Computed values

r²SCAN run on amorphous ternary oxide containing indium and gallium in a mole ratio of 1 to 5, O atom (bonded to 1 In and 2 Ga; 3.28 Å from the defect) at an O vacancy (charge +2; the missing O was bonded to 3 Ga; nearest metals Ga at 1.4 Å, Ga at 2.2 Å, Ga at 2.4 Å, Ga at 3.4 Å and Ga at 3.5 Å) (remark: such values missed their lab check; a learned potential made the glass; the structure isn't a minimum in HSE06; includes a lasting rearrangement of the glass) finished: ¹⁷O quadrupolar coupling constant C_Q = 5.78 MHz, EFG asymmetry parameter η = 0.46